Calculated properties

Compound; Case; Method; Remark; Energetically favored charge state with the Fermi level at the top of the valence band of amorphous In2O3 [e]; Charge state of lowest formation energy at the conduction band minimum of amorphous In2O3 [e]
an O vacancy with added NH near the interface of amorphous HfO2 on amorphous In2O3; 1.3 Å into the amorphous In2O3 from interface 1; TASK; "one site in one model; shallow levels aren't counted; the passivant doesn't stay bonded at the defect; includes a wider rearrangement of the stack"; 4; 0.00